| Crystal | Space group | Case | Theory | Remark | Result |
|---|---|---|---|---|---|
| MgCd6Se6Te | No. 160 | neutral Cd vacancy defect (Vac(Cd)) (site 4 of 6), 42-atom cell, from the pure elements | r2SCAN | - | formation energy 4.0 eV |
| LaRu2Ga3 | No. 191 | substitutional Si on the Ga site (Si(Ga)), 1 in 18 | HSE06 | - | ΔE_sub -0.5 eV |
| Sn3Te2S4 | - | sheet | LDA | - | electron affinity χ 5.3 eV |
| Ta2NbRu | Fm-3m | (110) surface, 13.5 Å film | r2SCAN | - | electronic density of states near the Fermi level (within about 0.2 eV) 0.733 states/eV per atom |
| Ge3Si | No. 122 | (110) surface, 4.0 Å film, hydrogen-capped | r2SCAN | - | theoretical direct gap E_g,dir 2.389 eV |
| V7Co | No. 229 | - | optB88-vdW | - | electronic density of states near the Fermi level (within about 0.4 eV) 1.357 states/eV per atom |
| TiMnO4 | No. 14 | - | PBEsol+DMFT | - | largest long-lived d-shell local moment in the paramagnetic state 2.928 μ_B; instantaneous d-shell moment (maximum over sites) 3.131 μ_B |
| titanium monotelluride | No. 62 | - | r2SCAN | - | theoretical band-gap energy 0.0 eV |
| Mg3Pt2PdGa3 | P-62m | (10-10) surface, 6.0 Å film | r2SCAN | - | average nearest-neighbor distance ⟨d_NN⟩ 2.565 Å; separation of the film's two opposite outermost atomic planes 4.528 Å; shortest interatomic contact 2.492 Å |
| silver tricyanomethanide | No. 46 | substitutional Pt on the Ag site (Pt(Ag)), 1 in 6 | r2SCAN+D3(BJ) | - | unit-cell edge length a 8.470 Å; b 9.921 Å; lattice parameter c 5.644 Å; average distance from the impurity site to the 3 nearest atoms 1.996 Å; ΔV_atom/V_atom -1.176 % |
| Zr2RuGe2 | No. 127 | neutral Ge vacancy defect (Vac(Ge)), 30-atom cell | PBEsol | - | electronic density of states near the Fermi level (within about 0.4 eV) 0.548 states/eV per atom |
| Zr5Si3 | P-31m | Ge substituting for Si, 1 in 18 | MS-B86bl | doubtful: it includes the strain energy of another functional's geometry | ΔE_sub -0.1 eV |